## Pb2TeS (R-3m), +3% biaxial strain in the (0001) plane
PBE0 results
calculated band gap: 1.48 eV

## PbSnTe2 (Pmma, orthorhombic)
LAK results
remark: doubtful
density of states within about 0.2 eV of the Fermi level: 0.064 states/eV per atom

## CoCuAl2 (R3m)
DFT (PBE) results
remark: doubtful
mean Fermi velocity: 3.204 10⁵ m/s
largest spin moment on one atom: 1.030 μB

## CoCdCr4O8 (F-43m, cubic)
LDA+U results
remark: not the ground state
net moment: 1.07 μB/atom